{"compound": "reaction Ru(C6H6)(chd)(g) + Al(CH3)3(g) → RuAl(s) + 37/18 C6H6(g) + 8/3 CH4(g)", "system": "chd: 1,3-cyclohexadiene", "method": "r2SCAN+rVV10//rev-vdW-DF2", "remark": "this method missed its lab check, putting depositions too far uphill", "electronic contribution to the reaction energy [eV]": -4.06, "thermodynamic driving force as ΔG of reaction at 200 °C, each gas at 1 bar [eV]": -5.50, "thermodynamic driving force as ΔG of reaction at 300 °C, each gas at 1 bar [eV]": -5.79, "thermodynamic driving force as ΔG of reaction at 400 °C, each gas at 1 bar [eV]": -6.08}
{"compound": "reaction 5 Mo((CH3)3CN)2(N(CH3)2)2(g) + 3/2 Si2Cl6(g) → Mo5Si3(s) + 10 CH3C(CH2)CH3(g) + 10 CH3NCH2(g) + 11/2 H2(g) + 5 N2(g) + 9 HCl(g)", "method": "optB88-vdW//rev-vdW-DF2", "remark": "this method missed its lab check, putting depositions too far uphill", "electronic contribution to the reaction energy [eV]": 24.65, "thermodynamic driving force as ΔG of reaction at 200 °C, each gas at 1 bar [eV]": -2.51, "thermodynamic driving force as ΔG of reaction at 300 °C, each gas at 1 bar [eV]": -7.37, "thermodynamic driving force as ΔG of reaction at 400 °C, each gas at 1 bar [eV]": -12.24}
{"compound": "reaction ZrCp2Cl2(g) + Si2H6(g) → ZrSi2(s) + 2 CpH(g) + H2(g) + 2 HCl(g)", "method": "r2SCAN+rVV10//rev-vdW-DF2", "remark": "this method missed its lab check, putting depositions too far uphill", "electronic contribution to the reaction energy [eV]": 3.36, "thermodynamic driving force as ΔG of reaction at 200 °C, each gas at 1 bar [eV]": 1.48, "thermodynamic driving force as ΔG of reaction at 300 °C, each gas at 1 bar [eV]": 1.10, "thermodynamic driving force as ΔG of reaction at 400 °C, each gas at 1 bar [eV]": 0.73}
{"compound": "reaction Ru(C6H6)(chd)(g) + 6 NH3(g) → Ru(s) + C6H6(g) + 6 HCN(g) + 10 H2(g)", "system": "chd: 1,3-cyclohexadiene", "method": "rev-vdW-DF2", "remark": "this method missed its lab check, putting depositions too far uphill", "electronic contribution to the reaction energy [eV]": 11.86, "thermodynamic driving force as ΔG of reaction at 200 °C, each gas at 1 bar [eV]": 3.05, "thermodynamic driving force as ΔG of reaction at 300 °C, each gas at 1 bar [eV]": 1.70, "thermodynamic driving force as ΔG of reaction at 400 °C, each gas at 1 bar [eV]": 0.32}
{"compound": "the reaction Ni(EtCp)2(g) + 5 CH3CH2OH(g) → Ni(s) + 5 CH3CHO(g) + 7 C2H4(g)", "method": "r2SCAN+rVV10//rev-vdW-DF2", "remark": "this method missed its lab check, putting depositions too far uphill", "electronic contribution to the reaction energy [eV]": 6.83, "thermodynamic driving force as ΔG of reaction at 200 °C, each gas at 1 bar [eV]": 1.21, "thermodynamic driving force as ΔG of reaction at 300 °C, each gas at 1 bar [eV]": 0.22, "thermodynamic driving force as ΔG of reaction at 400 °C, each gas at 1 bar [eV]": -0.77}
{"compound": "reaction MoO2(acac)2(g) + 4 HCOOH(g) → Mo(s) + 11 HCHO(g) + 3 CO(g)", "system": "acac: acetylacetonate", "method": "optB88-vdW//rev-vdW-DF2", "remark": "this method missed its lab check, putting depositions too far uphill", "electronic contribution to the reaction energy [eV]": 15.53, "thermodynamic driving force as ΔG of reaction at 200 °C, each gas at 1 bar [eV]": 7.52, "thermodynamic driving force as ΔG of reaction at 300 °C, each gas at 1 bar [eV]": 6.09, "thermodynamic driving force as ΔG of reaction at 400 °C, each gas at 1 bar [eV]": 4.67}
{"compound": "reaction Al(CH3)3(g) + 1/4 [CuCl]4(g) → Cu(s) + Al(CH3)2Cl(g) + CH3(g)", "method": "optB88-vdW//rev-vdW-DF2", "remark": "this method missed its lab check, putting depositions too far uphill", "electronic contribution to the reaction energy [eV]": 0.45, "thermodynamic driving force as ΔG of reaction at 200 °C, each gas at 1 bar [eV]": -0.08, "thermodynamic driving force as ΔG of reaction at 300 °C, each gas at 1 bar [eV]": -0.18, "thermodynamic driving force as ΔG of reaction at 400 °C, each gas at 1 bar [eV]": -0.27}
{"compound": "reaction Cu(dmap)2(g) + [Al(N(CH3)2)3]2(g) + 3 H2(g) → CuAl2(s) + Hdmap(g) + CH3N(CH3)CH2C(CH3)O(g) + 6 HN(CH3)2(g)", "system": "Hdmap: 1-dimethylamino-2-propanol, dmap: 1-dimethylamino-2-propoxide", "method": "RPBE//rev-vdW-DF2", "remark": "this method missed its lab check, putting depositions too far uphill", "electronic contribution to the reaction energy [eV]": -0.46, "thermodynamic driving force as ΔG of reaction at 200 °C, each gas at 1 bar [eV]": -3.36, "thermodynamic driving force as ΔG of reaction at 300 °C, each gas at 1 bar [eV]": -4.04, "thermodynamic driving force as ΔG of reaction at 400 °C, each gas at 1 bar [eV]": -4.70}
{"compound": "reaction Ir(EtCp)(chd)(g) + 9/2 CH3OH(g) → Ir(s) + 13/2 C2H4(g) + 9/2 HCHO(g)", "system": "chd: 1,3-cyclohexadiene", "method": "optB88-vdW//rev-vdW-DF2", "remark": "this method missed its lab check, putting depositions too far uphill", "electronic contribution to the reaction energy [eV]": 5.86, "thermodynamic driving force as ΔG of reaction at 200 °C, each gas at 1 bar [eV]": 0.68, "thermodynamic driving force as ΔG of reaction at 300 °C, each gas at 1 bar [eV]": -0.23, "thermodynamic driving force as ΔG of reaction at 400 °C, each gas at 1 bar [eV]": -1.14}